Calculated properties

1. NbWS$_{4}$, atomically thin sheet: DFT (r2SCAN) (remark: doubtful: it includes the strain energy of another functional's geometry) ΔH$_{f}$ -1.1 eV atom⁻¹
2. (1 1 1)-oriented CaF2-type NiSi$_{2}$ surface, t$_{film}$ = 15.6 Å: MACE-MPA-0 (machine-learned potential) surface energy σ 1.1 J/m^2
3. tetragonal Ga$_{2}$AlPAs$_{2}$ (space group I$\bar{4}$m2): DFT (PBEsol) bulk modulus 75 GPa
4. Ba2HF3 (space group R3m), (11-20) surface, 8.7 Å film: PBE0@PBE calculated direct band gap 4.903 eV
5. Hf3ZrMoWN6 (space group R3), neutral Hf vacancy (site 2 of 3), 48-atom cell: DFT (PBEsol) electronic density of states near the Fermi level (within about 0.4 eV) 0.415 states/eV per atom
6. TaWMo2Se8 (space group Pmm2), neutral Mo vacancy (site 2 of 2), 24-atom cell, from the pure elements: PBE+D3(BJ) formation energy 5.3 eV
7. CsCl-type CaHg (space group Pm$\bar{3}$m), Al$_{\mathrm{Hg}}$, on 1 of 16 sublattice sites: DFT (r2SCAN) electronic density of states near the Fermi level (within about 0.4 eV) 0.562 states/eV per atom
8. (0 0 1)-oriented orthorhombic Ta$_{2}$NbGe$_{6}$ surface (space group C222), t$_{film}$ = 20.3 Å: DFT (PBEsol) surface energy σ 2.0 J/m^2
9. GaAlP2 (space group P-4m2): DFT (r2SCAN) bulk modulus 89 GPa
10. gray As, atomically thin sheet, 2 layers thick: MACE-MPA-0+D3(BJ) (machine-learned potential) cleavage energy 0.7 J/m^2
11. LiMgPdSn-type RuFeCoSi: DFT-LDA Θ$_{D}$ (elastic) 504.9 K
12. rhombohedral LiSbTi$_{2}$S$_{6}$ (space group R3): DFT (PBE) lattice parameter a 6.281 Å, c-axis length 17.83 Å
13. GaVC2 (space group P63mc): MACE-MPA-0 (machine-learned potential) G$_{H}$ 61.48 GPa, Young's modulus (Voigt–Reuss–Hill average) 164.4 GPa, C11 269.9 GPa, C12 137.7 GPa, C13 117.0 GPa, C33 238.6 GPa
14. SbGaSe$_{2}$Te, atomically thin sheet: GLLB-SC (remark: doubtful: the gap is so narrow that the bands may be inverted) electron effective mass 0.27 m_e
15. tetragonal HgCr$_{2}$S$_{4}$ (space group I4$_{1}$/amd), Sb$_{\mathrm{Hg}}$, on 1 of 4 sublattice sites: BLYP net spin magnetization integrated over the cell 23.22 μ_B, largest atomic spin magnetic moment 2.767 μ_B
16. (0 1 0)-oriented orthorhombic ordered Cd$_{0.2}$Hg$_{0.8}$Se$_{0.8}$Te$_{0.2}$ surface (space group Imm2), t$_{film}$ = 4.5 Å: DFT (PBE) calculated direct band gap 1.022 eV
17. brizziite (NaSbO$_{3}$): DFT (PBEsol) (remark: doubtful) hole eff. mass (directional harmonic avg.) 4.403 m_e
18. GeSi2N4 (space group Pm), neutral Si-on-Ge antisite (site 2 of 2), 28-atom cell, from the pure elements: DFT (PBE) formation energy -2.5 eV
19. monoclinic ordered Mg$_{0.25}$Zn$_{0.75}$O (space group Pm), N$_{\mathrm{O}}$ (site 3 of 4), N doping level: 25%: DFT (PBEsol) lattice parameter a 5.256 Å, lattice constant b 3.179 Å, c-axis length 5.680 Å, average bond length at the dopant site (4 nearest neighbors) 1.979 Å, per-atom volume change ΔV/V$_{0}$ 0.051 %
20. (0 0 1)-oriented tetragonal Ta$_{2}$NbC$_{3}$ surface (space group I4/mmm), t$_{film}$ = 20.0 Å: DFT (PBE) calculated electronic band gap 0.0 eV
21. rhombohedral ordered Hg$_{0.5}$Zn$_{0.5}$Se$_{0.5}$Te$_{0.5}$ (space group R3m), In$_{\mathrm{Zn}}$, on 1 of 7 sublattice sites: DFT (PBEsol) calculated E$_{gap}$ (HOMO-LUMO) 0.000 eV
22. orthorhombic Mn$_{2}$HgSn (space group Pmmm), Al$_{\mathrm{Sn}}$, on 1 of 8 sublattice sites: DFT (PBE) substitution energy E$_{sub}$ -0.6 eV
23. Pt2AgCu3 (space group Amm2): PET-OMAD-S (machine-learned potential) ΔH$_{f}$ 0.0 eV atom⁻¹
24. orthorhombic WMo$_{2}$Si$_{6}$ (space group C222), neutral Va$_{\mathrm{W}}$, 36-atom host supercell, chemical potentials taken from the elemental phases: r2SCAN+rVV10 (remark: doubtful: it includes the strain energy of another functional's geometry) formation energy 2.8 eV
25. (10$\bar{1}$0)-oriented anti-CdI2-type Ta$_{2}$C surface, t$_{film}$ = 10.7 Å: DFT (PBE) electronic density of states near the Fermi level (within about 0.2 eV) 0.624 states/eV per atom
26. Te, (0001) film, about 12 Å thick, with Se for the outermost Te: r2SCAN+D3(BJ) (remark: doubtful) work function φ 6.0 eV
27. YScGaN3 (space group P3m1), Pb substituting for Sc, 1 in 4: DFT-LDA (remark: doubtful: it includes the strain energy of another functional's geometry) substitution energy E$_{sub}$ 7.4 eV
28. hexagonal CrSe$_{2}$ (space group P6$_{3}$/mmc), neutral B$_{\mathrm{i}}$, (0001)-oriented, in-plane biaxial strain of +1%, supercell size 24 atoms: rev-vdW-DF2 net spin magnetization integrated over the cell 1 μ_B, largest atomic spin magnetic moment 0.598 μ_B
29. (0 0 1)-oriented orthorhombic Pt$_{2}$Ge$_{3}$ surface (space group Pnma), t$_{film}$ = 9.3 Å: DFT (PBE) (remark: doubtful: it includes the strain energy of another functional's geometry) surface energy σ 1.1 J/m^2
30. monoclinic GePb$_{3}$C$_{3}$Sn (space group Cm): PBE+D3 (remark: doubtful: it includes the strain energy of another functional's geometry) ΔH$_{f}$ 1.1 eV atom⁻¹
31. Zr2SSe2Te (space group Pm), sheet, 2 layers: PBE+D3(BJ) (remark: doubtful) work function φ 5.1 eV
32. tetragonal KNiPS$_{4}$ (space group P4$_{2}$/mnm), neutral Va$_{\mathrm{P}}$, calculated in a cell of 28 atoms: DFT (PBEsol) net spin magnetization integrated over the cell 1.001 μ_B, largest atomic spin magnetic moment 0.342 μ_B